Simulation summary

r2SCAN+rVV10 predicts that indium-doped tetragonal ZrO2 (space group P42/nmc) with In on 6.25% of its cation sites and compensating vacancies on 1.56% of its O sites (cell and ions relaxed to zero stress, single Zr30In2O63 SQS cell) has a mean Bader charge on In atoms of 2.01 e, a mean Bader charge on Zr atoms of 2.69 e and a mean Bader charge on O atoms of -1.35 e.